Crystal  System  Theory  Remark  Result
Zr at the (20-21)[1-210] symmetric tilt grain boundary in hcp Ru  substituting for Ru 3.5 Å from the boundary plane, one solute atom per 0.72 nm²  r²SCAN  this method missed its lab check  solute segregation energy, referenced to a substitutional site in bulk Ru (negative values favour segregation) 0.04 eV
Mo segregated to the coincidence interface between Ru(0001) and N-terminated TaN(0001) in the WC structure  area per solute 1.01 nm², supercell with 16:13 surface cells, rotation angle 13.9°, in-plane strains in TaN of 2.2% and 2.2%  GGA-PBEsol  not checked against measurements; an idealized interface, with no sites tried inside the TaN  min E_seg vs. substitutional solute in bulk Ru (E_seg < 0: segregation favored) -0.95 eV